According to MACE-MPA-0 (machine-learned potential), a two-dimensional structure of BiSb₅Se₆Te₃ (remark: doubtful: the cell and its end members may not have kept one structure) has an energy of mixing from Bi2Se2Te and Sb2Se2Te as such sheets of -2.864 meV/atom.

At the MACE-MPA-0 (machine-learned potential) level, the (100) face of D023 hafnium trialuminide [I4/mmm, tetragonal] (9.8 Å film) shows a surface energy of 1.6 J/m².